Calculated properties

Formula, System, Method, Remark, Result
gas-phase reaction Ge(nPr)4 → GeH(nPr)3 + propene, -, PBE0-D3(BJ), not checked against measurements, activation enthalpy at 298 K (one step) 347.2 kJ/mol; activation entropy at 298 K and 1 bar (one step) -1 J/(mol K)
gas-phase reaction Lu(OiPr)3 → LuH(OiPr)2 + Me2CO, -, CCSD(T)//PBE0-D3(BJ), not checked against measurements; the saddle lies below the separated products, activation enthalpy at 298 K (one step) 109.1 kJ/mol
gas-phase reaction Ru(cyclo[CHCHCHCHN])(EtCp) + SiH(NH2)3 → RuH(EtCp) + Si(NH2)3(cyclo[NCHCHCHCH]), second reactant: a molecular model of a hydride on nitride; surface modeled: silicon nitride, PW6B95-D3(BJ)//ωB97X-D3(BJ), "not checked against measurements; the saddle lies below the separated products; another of the model's groups binds in the highest saddle, which may lie too low", "activation enthalpy at 298 K (from separated reactants, singlet path) 58.2 kJ/mol"
addition reaction MoOCl3 + NH3 → Mo(NH2)(OH)Cl3 in the gas phase, -, CCSD(T)//ωB97X-D3(BJ), "not checked against measurements; its basis overbinds saddles with such heavy atoms, so the barrier is probably too low", "activation enthalpy at 298 K (from separated reactants, doublet path) 105.8 kJ/mol"
gas-phase silylation reaction GeCl4 + SiH2Cl2 → GeCl3SiHCl2 + HCl, -, PBE0-D3(BJ)//ωB97X-D3(BJ), not checked against measurements, "activation enthalpy at 298 K (from separated reactants, singlet path) 225.6 kJ/mol"
the gas-phase reaction HfCl4 + SiH(OSiH3)3 → HfHCl3 + SiCl(OSiH3)3, second reactant: a molecular model of a hydride; surface modeled: silica, PBE0-D3(BJ)//ωB97X-D3(BJ), "not checked against measurements; the saddle lies below the separated products; another of the model's groups binds in the highest saddle, which may lie too low", "activation enthalpy at 298 K (from separated reactants, singlet path) 51.6 kJ/mol"
gas-phase reaction In(Me-amd) + H2O → In(OH) + HMe-amd, "Me-amd: N,N'-dimethylacetamidinato", PBE0-D3(BJ), not checked against measurements; the saddle lies below the separated products; the reactants first form a complex; the barrier from the reactants' complex may be much higher, "activation enthalpy at 298 K (one step, from separated reactants) -29.4 kJ/mol; activation entropy at 298 K and 1 bar (one step, from separated reactants) -163 J/(mol K)"
gas-phase reaction AlCl3 + HF → AlFCl2 + HCl, -, PBE0-D3(BJ), not checked against measurements; the saddle lies below the separated products; the reactants first form a complex; the barrier from the reactants' complex may be much higher, "activation enthalpy at 298 K (one step, from separated reactants) -44.9 kJ/mol; activation entropy at 298 K and 1 bar (one step, from separated reactants) -134 J/(mol K)"